DFT results

* amorphous indium-zinc oxide (1:2 In:Zn), O atom (bonded to 2 In and 2 Zn at 1.90 to 2.22 Å), defect-free quenched configuration #5: HSE06 on r2SCAN geometries (remark: such values missed their lab check; a learned potential made the glass) ¹⁷O quadrupole coupling C_Q (eQV_zz/h) -3.24 MHz
* GaInZnO$_{4}$ in R3m, Au dopant on an In site, ordered structure, neutral charge state, defect concentration 1×10²⁰ cm⁻³: r2SCAN + T-matrix and Boltzmann transport (remark: this method missed its lab check; the real, disordered material conducts heat much less well) avg. phonon-defect scattering rate (ΔIFC only, f = 0.5 THz) 0.019 ns⁻¹, avg. phonon-defect scattering rate (ΔIFC only, f = 1 THz) 0.27 ns⁻¹, avg. phonon-defect scattering rate (ΔIFC only, f = 1.5 THz) 1.5 ns⁻¹, avg. phonon-defect scattering rate (ΔIFC only, f = 2 THz) 2.9 ns⁻¹, avg. phonon-defect scattering rate (ΔIFC only, f = 3 THz) 34 ns⁻¹, avg. phonon-defect scattering rate (ΔIFC only, f = 4 THz) 48 ns⁻¹